Simulation summary

PBEsol predicts that Ge3PbSe4 (Cm) (+2% biaxial (010) strain at constant perpendicular cell length) has an energy relative to the unstrained structure of 5.690 meV/atom and a mean in-plane stress σ_∥ (positive = tensile) of 1.892 GPa. rev-vdW-DF2 gives Fe2Ge2O5 (P-3m1) a ΔH_f of -1.0 eV atom⁻¹. PBE gives CaHoPd2 (Fm-3m) ((001)-plane biaxial strain: +3%) (remark: not the ground state) a net spin moment of 0.9 μ_B/atom. PBEsol gives Ru2Si (Pnma) (+2% biaxial strain in the (100) plane, other dimensions held) a computed electronic band gap of 0.0 eV. EAM (force field) predicts that Al3Co3Ti2 (P-4m2) ((001)-plane biaxial strain: -1.5%) has an energy relative to the unstrained structure of 2.558 meV/atom and a mean in-plane stress σ_∥ (positive = tensile) of -1.902 GPa. PW91 predicts that HfPtSi2 (Pmn21) has an average DOS within approximately ±0.2 eV of the Fermi level of 0.300 states/eV per atom. MACE-MPA-0 (machine-learned potential) predicts that Mg2Te5Zn3 (Imm2) has a cell volume per atom of 32 Å³ per atom. PET-OMAD-S (machine-learned potential) gives V2Si3Ge (Amm2) a lowest optical phonon frequency at Γ (imaginary shown as negative) of 176.3 cm-1. PET-OMAD-S (machine-learned potential) predicts that Pt7Sb (Fm-3m) has a cell volume per atom of 16 Å³ per atom. r2SCAN gives MnS (P63/mmc) (at 5 GPa) a computed electronic band gap of 0.0 eV. PBEsol gives AsBr4Cs (Cmmm) a cell volume per atom of 40 Å³ per atom. r2SCAN gives C2SiTa3 (P63/mmc) ((0001)-plane biaxial strain: -0.5%) an a of 3.144 Å, a ρ_calc of 12.92 g/cm³, a mean nearest-neighbour distance of 2.277 Å, a shortest C nearest-neighbour distance of 2.194 Å and a longest C–X distance (X = first-shell neighbor) of 2.231 Å.